DFT results

When GaZn4CdOs2 [R-3m] (at a pressure of 8 GPa) is calculated with PBE, the unit cell dimension a is 4.319 Å, the cell parameter along the c axis is 21.25 Å, the density is 11.96 g/cm3, the nearest-neighbor distance averaged over all atoms is 2.610 Å, the shortest Os–X distance (X in the first shell) is 2.584 Å and the longest Os bond length in the first coordination shell is 3.093 Å.
We ran PBE+D3(BJ) on Sn3Cd3Zn2O8 [P4mm] (at a pressure of 4 GPa) and found that its density of states N(E) averaged over approximately E_F ± 0.4 eV is 0.211 states/eV per atom.